Simulation summary

According to mBEEF, Cd5ZnTeS3Se2 in Cm (remark: doubtful: it includes the strain energy of another functional's geometry) has a mixing enthalpy with respect to Cm Cd5ZnS4Se2 and Cm Cd5ZnTe4Se2 of 24.64 meV atom⁻¹.